Simulation summary

According to r2SCAN with HSE06 band edges, B_C in T2-MgAl2C2 (#164) has a number of unpaired electrons in the +1 charge state of 2, a number of unpaired electrons in the 0 charge state of 1 and a number of unpaired electrons in the -1 charge state of 0.00. According to r2SCAN with HSE06 band edges, V_Ta in Li8TaNb7O24 (#146) (remark: further charges may be stable) has a number of unpaired electrons in the +3 charge state of 2, a number of unpaired electrons in the +2 charge state of 1, a number of unpaired electrons in the 0 charge state of 1 and a number of unpaired electrons in the -5 charge state of 0.00. According to r2SCAN+rVV10 with HSE06 band edges, Co on Ga's site in InGa2As3 (Cc) (site 4a at 0.5 0.25 -0.0) has a number of unpaired electrons in the 0 charge state of 2 and a number of unpaired electrons in the -1 charge state of 3. According to r2SCAN with HSE06 band edges, N_i in zinc-blende InN (remark: further charges may be stable) has a number of unpaired electrons in the +2 charge state of 1 and a number of unpaired electrons in the +1 charge state of 2. According to r2SCAN with HSE06 band edges, Cu_i in BeCN2 (#122) has a number of unpaired electrons in the +2 charge state of 1, a number of unpaired electrons in the +1 charge state of 0.00, a number of unpaired electrons in the -1 charge state of 0.00, a number of unpaired electrons in the -2 charge state of 1 and a number of unpaired electrons in the -3 charge state of 0.00. According to r2SCAN+rVV10 with HSE06 band edges, C_As in SrCa8As6 (#148) has a number of unpaired electrons in the +1 charge state of 2, a number of unpaired electrons in the 0 charge state of 1 and a number of unpaired electrons in the -1 charge state of 0.00. At the r2SCAN with HSE06 band edges level, V_Y in Y2O2(O2) (#12) (remark: further charges may be stable) shows a number of unpaired electrons in the -2 charge state of 1 and a number of unpaired electrons in the -3 charge state of 0.00. According to r2SCAN with HSE06 band edges, Mg_In in InGaO3 II has a number of unpaired electrons in the +2 charge state of 1, a number of unpaired electrons in the +1 charge state of 0.00, a number of unpaired electrons in the 0 charge state of 1 and a number of unpaired electrons in the -1 charge state of 0.00.